Nb2ZnAl3 in P63/mmc; r2SCAN; 4d orbital population per Nb atom (occupied states) 4.5; Nb 4d-band center vs. E_F (occupied states) -2.20 eV; 3d orbital population per Zn atom (occupied states) 9.9; Zn 3d-band center vs. E_F (occupied states) -8.35 eV; 3p orbital population per Al atom (occupied states) 2.5; Al 3p-band center vs. E_F (occupied states) -4.23 eV